{"compound": "amorphous SiO2 with 4.1 OH per nm²", "system": "acetic acid adsorbed, 1.45 nm² cell", "method": "transition-state theory on rev-vdW-DF2//r2SCAN+rVV10", "remark": "not checked against measurements; one patch of a glass that a learned potential made; the slab has a lower form", "Arrhenius desorption activation energy of the intact molecule at 250 °C [eV]": 0.94, "log10(k_des/s⁻¹) for molecular desorption at 150 °C": 6.5, "log10(k_des/s⁻¹) for molecular desorption at 250 °C": 8.7, "log10(k_des/s⁻¹) for molecular desorption at 350 °C": 10.1, "log10(k_des/s⁻¹) for molecular desorption at 450 °C": 11.2}
{"compound": "bare Cu(111) surface", "system": "(cyclopentadienyl)tris(dimethylamido)hafnium adsorbed on a full inhibitor layer of pyrrole (bound by pyrrole → C4H4N* + ½ H2; 4.0 per nm²), 1.48 nm² cell", "method": "transition-state theory on optB88-vdW//r2SCAN+rVV10", "remark": "not checked against measurements; with estimated vibrations", "Arrhenius desorption activation energy of the intact molecule at 250 °C [eV]": 1.02, "log10(k_des/s⁻¹) for molecular desorption at 150 °C": 6.9, "log10(k_des/s⁻¹) for molecular desorption at 250 °C": 9.3, "log10(k_des/s⁻¹) for molecular desorption at 350 °C": 10.9}